aqueous [Sb(H2SiO4)(OH)2(H2O)]⁻ ion, seesaw, singlet, ligand bound by 1 O, protonated at O ×2; ligand, in any protonation state: silicate | ωB97M-V/SMD//B3LYP-D4 with no outer waters | WBI(Sb–O_ligand): 0.67 | smallest Sb–O(hydroxide) Wiberg bond index (WBI): 0.65 | max. WBI(Sb–OH): 0.68 | Sb–O(H2O) WBI: 0.14